HSEsol gives the tin cadmium mercury sulfide SnCdHg2S4 (I-4, no. 82) (remark: doubtful: it includes the strain energy of another functional's geometry) a mixing enthalpy with respect to I-42m SnHg3S4 and I-42m SnCd3S4 of 0.866 meV atom⁻¹.